[ωB97M-V//ωB97X-D3(BJ)] the gas-phase dissociation MoCl5(NCO) → MoCl4(NCO) + Cl (remark: not checked against measurements; far from the other functionals): bond strength (BDE, 0 K) = 1.02 eV
[PBE0-D3(BJ)//ωB97X-D3(BJ)] gas-phase dissociation SiMe2Ph → SiMe2 + Ph (remark: not checked against measurements): bond strength (BDE, 0 K) = 3.32 eV
[r2SCAN-D4//ωB97X-D3(BJ)] removal of OH from gaseous HfCl₂(OH) to leave HfCl₂ (remark: not checked against measurements): bond strength (BDE, 0 K) = 5.82 eV
[B2GP-PLYP-D3(BJ)//ωB97X-D3(BJ)] gas-phase dissociation SnMe2(vinyl) → SnMe2 + C2H3 (remark: not checked against measurements): bond strength (BDE, 0 K) = 2.00 eV
[ωB97M-V//ωB97X-D3(BJ)] CF + O channel of gas-phase FCO dissociation (remark: not checked against measurements): bond strength (BDE, 0 K) = 6.86 eV
[PBE0-D3(BJ)//ωB97X-D3(BJ)] RuO₂Cl + Cl channel of gas-phase RuO₂Cl₂ dissociation (remark: not checked against measurements): bond strength (BDE, 0 K) = 2.36 eV
[PBE0-D3(BJ)//ωB97X-D3(BJ)] YCl(SH) + Cl channel of gas-phase YCl₂(SH) dissociation (remark: not checked against measurements): bond strength (BDE, 0 K) = 5.30 eV
[ωB97M-V//ωB97X-D3(BJ)] gas-phase dissociation HMe-amd → CH3NHC(CH3)NCH2 + H, parent molecule: N,N'-dimethylacetamidine (remark: not checked against measurements): bond strength (BDE, 0 K) = 3.65 eV
[PBE0-D3(BJ)//ωB97X-D3(BJ)] SiHFBr + H channel of gas-phase SiH₂FBr dissociation (remark: not checked against measurements): bond strength (BDE, 0 K) = 3.72 eV
[B2GP-PLYP-D3(BJ)//ωB97X-D3(BJ)] gas-phase dissociation InMe2(CF3) → InMe2 + CF3 (remark: not checked against measurements): bond strength (BDE, 0 K) = 2.74 eV
[PBE0-D3(BJ)//ωB97X-D3(BJ)] B(OH) + Cl channel of gas-phase BCl(OH) dissociation (remark: not checked against measurements): bond strength (BDE, 0 K) = 3.41 eV
[PBE0-D3(BJ)//ωB97X-D3(BJ)] CH + Cl channel of gas-phase CHCl dissociation (remark: not checked against measurements; a ground state's spin is unsure): bond strength (BDE, 0 K) = 4.12 eV
[ωB97M-V//ωB97X-D3(BJ)] gas-phase dissociation TeCl(OiPr) → TeCl + OiPr (remark: not checked against measurements): bond strength (BDE, 0 K) = 2.25 eV
[ωB97M-V//ωB97X-D3(BJ)] removal of NO from gaseous Mo(CO)(NO) to leave Mo(CO) (remark: not checked against measurements; unsure, as CCSD(T) disagrees; a ground state's spin is unsure): bond strength (BDE, 0 K) = 2.56 eV
[PBE0-D3(BJ)//ωB97X-D3(BJ)] gas-phase dissociation CuCl(vtms) → CuCl + SiMe3(vinyl), vtms: vinyltrimethylsilane (remark: not checked against measurements): bond strength (BDE, 0 K) = 1.88 eV
[PBE0-D3(BJ)//ωB97X-D3(BJ)] SiCl₂I + Br channel of gas-phase SiCl₂BrI dissociation (remark: not checked against measurements): bond strength (BDE, 0 K) = 3.72 eV
[B2GP-PLYP-D3(BJ)//ωB97X-D3(BJ)] gas-phase dissociation SiMeBr → SiMe + Br (remark: not checked against measurements): bond strength (BDE, 0 K) = 3.81 eV
[ωB97M-V//ωB97X-D3(BJ)] the gas-phase dissociation SiF3(OH) → SiF3 + OH (remark: not checked against measurements): bond strength (BDE, 0 K) = 5.96 eV
[CCSD(T)//ωB97X-D3(BJ)] TaCl + Br channel of gas-phase TaClBr dissociation (remark: not checked against measurements; includes a large, rough spin-orbit shift; a ground state's spin is unsure): bond strength (BDE, 0 K) = 4.33 eV
[ωB97M-V//ωB97X-D3(BJ)] gas-phase dissociation SiH2(NMe2)2 → SiH2(NMe2) + NMe2 (remark: not checked against measurements): bond strength (BDE, 0 K) = 3.99 eV
[r2SCAN-D4//ωB97X-D3(BJ)] the gas-phase dissociation InCl2(OPh) → InCl(OPh) + Cl (remark: not checked against measurements): bond strength (BDE, 0 K) = 3.54 eV
[ωB97M-V//ωB97X-D3(BJ)] gas-phase dissociation SnH(OMe) → SnH + OCH3 (remark: not checked against measurements): bond strength (BDE, 0 K) = 3.21 eV
[B2GP-PLYP-D3(BJ)//ωB97X-D3(BJ)] removal of C₂H₄ from gaseous NiCl₂(C₂H₄) to leave NiCl₂ (remark: not checked against measurements): bond strength (BDE, 0 K) = 0.62 eV
[CCSD(T)//ωB97X-D3(BJ)] the gas-phase dissociation InClI → InCl + I (remark: not checked against measurements): bond strength (BDE, 0 K) = 0.73 eV
[r2SCAN-D4//ωB97X-D3(BJ)] gas-phase dissociation Fe(C4H6) → Fe + 1,3-C4H6, ligand: butadiene (remark: not checked against measurements): bond strength (BDE, 0 K) = 1.59 eV
[r2SCAN-D4//ωB97X-D3(BJ)] gas-phase dissociation SnMe3(OPh) → SnMe3 + OPh (remark: not checked against measurements): bond strength (BDE, 0 K) = 2.75 eV
[r2SCAN-D4//ωB97X-D3(BJ)] CH₂Br + F channel of gas-phase CH₂FBr dissociation (remark: not checked against measurements): bond strength (BDE, 0 K) = 4.53 eV
[B2GP-PLYP-D3(BJ)//ωB97X-D3(BJ)] O₂ + H channel of gas-phase HO₂ dissociation, parent molecule: hydroperoxyl radical (remark: not checked against measurements): bond strength (BDE, 0 K) = 1.86 eV
[ωB97M-V//ωB97X-D3(BJ)] SnHCl + H channel of gas-phase SnH₂Cl dissociation (remark: not checked against measurements): bond strength (BDE, 0 K) = 1.59 eV
[B2GP-PLYP-D3(BJ)//ωB97X-D3(BJ)] removal of NH₂ from gaseous MoF₃(NH₂) to leave MoF₃ (remark: not checked against measurements): bond strength (BDE, 0 K) = 2.92 eV
[B2GP-PLYP-D3(BJ)//ωB97X-D3(BJ)] gas-phase dissociation NMe3 → NMe2 + CH3, parent molecule: trimethylamine (remark: not checked against measurements): bond strength (BDE, 0 K) = 3.20 eV
[r2SCAN-D4//ωB97X-D3(BJ)] removal of SiH₃ from gaseous B(SiH₃)₃ to leave B(SiH₃)₂ (remark: not checked against measurements): bond strength (BDE, 0 K) = 3.25 eV